Calculated properties

| compound | space group | case | theory | remark | result |
|---|---|---|---|---|---|
| wurtzite AlN | P6_3mc | complex of a carbon substitutional on nitrogen and a vacant nitrogen site (CN–VN), charge 0, atom: N with 4 Al at 1.88 to 1.91 Å, 3.1 Å from the defect | r2SCAN | - | net Bader charge on N in the ground state -2.40 e; change in N Bader charge relative to the perfect crystal 0.00 e |
| alpha-Al2O3 | R-3c | complex of a chlorine substitutional on oxygen and a nitrogen substitutional on oxygen (ClO–NO), charge +2, atom: N with 1 Cl at 1.80 Å and 4 Al at 1.98 to 2.23 Å, part of the defect | r2SCAN | - | net Bader charge on N in the ground state -1.36 e |
| wurtzite GaN | - | complex of a boron substitutional on gallium and interstitial fluorine (B_Ga–F_i), charge -1, atom: N with 1 B at 1.63 Å and 3 Ga at 1.93 to 2.01 Å, 1.6 Å from the defect | r2SCAN | - | net Bader charge on N in the ground state -1.73 e; change in N Bader charge relative to the perfect crystal -0.12 e |
| β-N4Si3 | - | complex of a carbon substitutional on nitrogen and a germanium substitutional on silicon (CN–GeSi), charge +1, on the N site with 3 Si at 1.73 Å, atom: N with 2 Si at 1.72 to 1.73 Å and 1 Ge at 1.82 Å, 1.8 Å from the defect | r2SCAN | - | net Bader charge on N in the ground state -2.08 e; change in N Bader charge relative to the perfect crystal 0.25 e |
| SiO2(101) (α-cristobalite, single SiOH: 4.9 nm⁻²) | - | N atom (in C4H13MoN2; bonded to 2 C and Mo; N-C 1.45 to 1.46 Å, N-Mo 1.89 Å) of the adsorbed product of the step O-Mo(NMe2)3* → O-MoH(NMe2)2* + MeN=CH2 (earlier: Mo(NMe2)4 binds at O-H and loses NMe2 as HNMe2), areal coverage of 0.61 per square nanometer | r²SCAN on r²SCAN+rVV10 geometries | not fully relaxed in its magnetic state; the product may have lower forms | net Bader charge of the nitrogen atom in the ground state -1.18 e; final-state partial charge on N from Bader analysis, including the charge of the core hole -1.14 e; adsorbate Bader electron gain in the core-hole state (overstates charge transfer) 0.18 |
| clean, distorted cubic TaN(100) surface | - | surface N atom (bonded to 5 Ta, and to Mo of the adsorbate; 0.6 Å below the adsorbate-free surface's top heavy atom) beside intact adsorbed MoO2Cl2, areal coverage of 0.65 per square nanometer | r²SCAN on r²SCAN+rVV10 geometries | the thin slab distorts; the surface is metastable, as it has a lower form | net Bader charge of the nitrogen atom in the ground state -1.73 e; final-state partial charge on N from Bader analysis, including the charge of the core hole -1.44 e |
| uncovered (110) face of tungsten | - | N atom (in C8H22MoN4; bonded to 2 C and Mo) of reacted Mo(NMe2)4 (split into C8H22MoN4 (on W) and 2 × H (on W)), areal coverage of 0.88 per square nanometer | r²SCAN on r²SCAN+rVV10 geometries | other products may be lower | net Bader charge of the nitrogen atom in the ground state -1.18 e |
| uncovered (111) face of rhodium | - | N atom (bonded to 2 C and Hf) of intact adsorbed Hf(NMe2)4, areal coverage of 1.01 per square nanometer | r²SCAN on r²SCAN+rVV10 geometries | - | net Bader charge of the nitrogen atom in the ground state -1.28 e |
| TiN(111), with a full layer of NH in the places of the next N | - | surface N atom (bonded to 6 Ti; 2.3 Å below the surface's top heavy atom; one of 12 alike) | r²SCAN on r²SCAN+rVV10 geometries | an idealized termination | net Bader charge of the nitrogen atom in the ground state -1.79 e; final-state partial charge on N from Bader analysis, including the charge of the core hole -1.50 e |
| bare amorphous InGaZnO4 | - | N atom (bonded to 2 C and Zr, and to Ga of the surface) of intact adsorbed Zr(NMe2)4, coverage 0.86 per nm² | r²SCAN on r²SCAN+rVV10 geometries | one small patch, and a learned potential made the glass; partly dissociated, with a bond stretched by over 18% | net Bader charge of the nitrogen atom in the ground state -1.28 e; final-state partial charge on N from Bader analysis, including the charge of the core hole -1.21 e; adsorbate Bader electron gain in the core-hole state (overstates charge transfer) 0.24 |
| uncovered (110) face of molybdenum | - | N atom (in C8H24N4Ta; bonded to 2 C and Ta; one of 2 alike) of reacted Ta(NMe2)5 (split into C8H24N4Ta (on Mo) and C2H6N (on Mo)), areal coverage of 0.89 per square nanometer | r²SCAN on r²SCAN+rVV10 geometries | other products may be lower | net Bader charge of the nitrogen atom in the ground state -1.22 e; initial-state N 1s CLS range over like atoms (max − min) 0.21 eV |
| bare Si(100), with buckled dimers (p(2×2)) | - | N atom (in C4H10N; bonded to 2 C, and to Si of the surface) of reacted SiH3(NEt2) (split into SiH3 (on Si) and C4H10N (on Si)), coverage 0.85 per nm² | r²SCAN on r²SCAN+rVV10 geometries | other products may be lower | net Bader charge of the nitrogen atom in the ground state -1.58 e; final-state partial charge on N from Bader analysis, including the charge of the core hole -1.36 e; adsorbate Bader electron gain in the core-hole state (overstates charge transfer) 0.18 |